Calculated properties

Calculations on yttrium titanium tantalum oxide (YTi₂TaO₈) (I-4m2) with r2SCAN meta-GGA yield a hole mass (harmonic mean over directions) of 5.160 m_e.